First-principles data

Cr3OsS4 (P-1) was studied in MACE-MPA-0 (machine-learned potential), where its bulk modulus equals 114 GPa.
TiAg4 (Immm) was studied in SevenNet-l3i5 (machine-learned potential), where its bulk modulus equals 104 GPa.
Within rigid-ion Morse (force field), ilmenite-type ZnTiO3 (R-3) is found to have a bulk modulus of 166 GPa.
chalcopyrite ZnGeSb2 was studied in PET-OMat-S (machine-learned potential), where its bulk modulus equals 43 GPa.
In2TaTi3 (No. 123) was studied in PET-OMat-S (machine-learned potential), where its bulk modulus equals 103 GPa.
InGa2BAs4 (R3m) was studied in SevenNet-l3i5 (machine-learned potential), where its bulk modulus equals 59 GPa.
Au2In3 (P-3m1) was studied in GGA-PBEsol, where its bulk modulus equals 70 GPa.
TlZn2AgS4 (No. 121) was studied in GGA-PBEsol, where its bulk modulus equals 67 GPa.
FeSrO6I (No. 149) was studied in PET-OMat-S (machine-learned potential) (remark: not the ground state), where its bulk modulus equals 88 GPa.
Zr2O (No. 58) was studied in GGA-PBEsol, where its bulk modulus equals 169 GPa.
GaNi4Pt4 (No. 139) was studied in GGA-PBEsol, where its bulk modulus equals 242 GPa.
Within PET-OMat-S (machine-learned potential), Sn4CuAu2Co (No. 156) is found to have a bulk modulus of 83 GPa.
Al4Au4YSr3 (No. 6) was studied in MACE-MPA-0 (machine-learned potential), where its bulk modulus equals 53 GPa.
Ru2SrGeAs (No. 107) was studied in PET-OMAD-S (machine-learned potential), where its bulk modulus equals 94 GPa.
Within PET-OMAD-S (machine-learned potential), Sc4AsTeSe3 (No. 8) is found to have a bulk modulus of 60 GPa.
Within r²SCAN, PtNi3Rh4Ge4 (No. 215) is found to have a bulk modulus of 189 GPa.